First-principles data

[LDA] In2AlGa3P4Sb2 (Cm) (remark: doubtful: it includes the strain energy of another functional's geometry): mixing energy relative to InGa2P2Sb and InAl2P2Sb in the Cm structure = 10.64 meV per atom